Calculated properties

Task: estimate the Stillinger-Weber (force field) result for Cd2Hg2S2SeTe (Amm2).
Answer: shear sound speed (polycrystalline) 1.917 km/s and θD from elastic constants 210.7 K

Task: estimate the PET-OMat-S (machine-learned potential) result for Zr4Ti2BSb2 (Amm2).
Answer: shear sound speed (polycrystalline) 3.197 km/s and θD from elastic constants 393.0 K

Q: What does r2SCAN give for Nb3Ag (Fm-3m)?
A: The shear sound speed (polycrystalline) is 1.950 km/s and the θD from elastic constants is 251.8 K.

Task: estimate the PBEsol result for Fe4Ge (I4/m).
Answer: shear sound speed (polycrystalline) 3.033 km/s and θD from elastic constants 450.7 K

Task: estimate the PET-OMAD-S (machine-learned potential) result for Sc4Ti4SiGe3 (I4mm).
Answer: shear sound speed (polycrystalline) 3.368 km/s and θD from elastic constants 426.0 K

Task: estimate the PBEsol result for Co2NiCu2 (R-3m).
Answer: shear sound speed (polycrystalline) 3.047 km/s and θD from elastic constants 459.6 K

Task: estimate the PET-OMAD-S (machine-learned potential) result for Rh4Cu2Ag3 (Immm).
Answer: shear sound speed (polycrystalline) 2.235 km/s and θD from elastic constants 310.2 K

Task: estimate the MACE-MPA-0 (machine-learned potential) result for HfZrNi4Cu6 (Immm).
Answer: shear sound speed (polycrystalline) 2.686 km/s and θD from elastic constants 376.8 K

Task: estimate the PET-MAD-S 1.6+D3(BJ) (machine-learned potential) result for Na4H4ClF7 (Cm).
Answer: shear sound speed (polycrystalline) 2.305 km/s and θD from elastic constants 338.3 K

Task: estimate the PET-MAD-S 1.6 (machine-learned potential) result for Sr2PtAuAl12 (I4/mmm).
Answer: shear sound speed (polycrystalline) 3.216 km/s and θD from elastic constants 390.0 K

Q: What does PBEsol give for BaSrZnP2 (Cmc2_1)?
A: The shear sound speed (polycrystalline) is 2.538 km/s and the θD from elastic constants is 283.1 K.

Q: What does PET-OMat-S (machine-learned potential) give for FeCuTi4Si4 (Cm)?
A: The shear sound speed (polycrystalline) is 3.790 km/s and the θD from elastic constants is 520.0 K.

Task: estimate the MACE-MPA-0 (machine-learned potential) result for Ti3NiAgAl (I4/mmm).
Answer: shear sound speed (polycrystalline) 2.621 km/s and θD from elastic constants 351.5 K

Task: estimate the HSE06 result for Ta4ReMo2Ir (Pmmm).
Answer: shear sound speed (polycrystalline) 2.858 km/s and θD from elastic constants 374.6 K

Q: What does PET-OMat-S (machine-learned potential) give for YRhZn3Cd (R3m)?
A: The shear sound speed (polycrystalline) is 2.409 km/s and the θD from elastic constants is 308.2 K.

Task: estimate the SevenNet-l3i5 (machine-learned potential) result for BaGe7As6P6 (P-1).
Answer: shear sound speed (polycrystalline) 1.860 km/s and θD from elastic constants 214.1 K

Q: What does PET-MAD-S 1.6 (machine-learned potential) give for Al2SeS2 (Cc)?
A: The shear sound speed (polycrystalline) is 2.860 km/s and the θD from elastic constants is 331.2 K.

Q: What does PBEsol give for Nb2VCr (C2)?
A: The shear sound speed (polycrystalline) is 2.118 km/s and the θD from elastic constants is 291.0 K.

Q: What does PBEsol give for MgAs2P2 (P21/c)?
A: The shear sound speed (polycrystalline) is 2.869 km/s and the θD from elastic constants is 342.8 K.

Q: What does PET-MAD-S 1.6 (machine-learned potential) give for Ti3Si2Ge4 (C2)?
A: The shear sound speed (polycrystalline) is 3.704 km/s and the θD from elastic constants is 492.6 K.

Task: estimate the r2SCAN result for Sc6O4N (C2).
Answer: shear sound speed (polycrystalline) 4.805 km/s and θD from elastic constants 690.3 K

Task: estimate the r2SCAN result for ordered Cs0.75Rb0.25F2 (Immm).
Answer: shear sound speed (polycrystalline) 1.758 km/s and θD from elastic constants 212.1 K

Q: What does MACE-MPA-0 (machine-learned potential) give for MgCd2ZnTe4 (Cm)?
A: The shear sound speed (polycrystalline) is 1.664 km/s and the θD from elastic constants is 170.6 K.

Q: What does PBEsol give for Ca4SnGeTe6 (C2/m)?
A: The shear sound speed (polycrystalline) is 2.248 km/s and the θD from elastic constants is 237.9 K.